{"compound": "Ag replacing Cu at the (211) twin in θ CuAl2", "system": "Cu-site substitution at the loosest site, GB area per solute 0.74 nm²", "method": "r2SCAN meta-GGA", "remark": "not checked against measurements", "segregation energy from a substitutional site in bulk CuAl2 (negative if bound) [eV]": -0.12}
{"compound": "θ-CuAl2(001) (Al-terminated)/WC-type TaN(0001) (Ta-terminated) CSL interface with W in place of Cu", "system": "substituting on the most open Cu site, one solute atom per 1.08 nm², matched at 3:15 surface cells, rotated by 15°, TaN strained by 0.1% and -3.7%", "method": "r2SCAN meta-GGA", "remark": "not checked against measurements; an idealized interface, with no sites tried inside the TaN", "segregation energy from a substitutional site in bulk CuAl2 (negative if bound) [eV]": -0.97}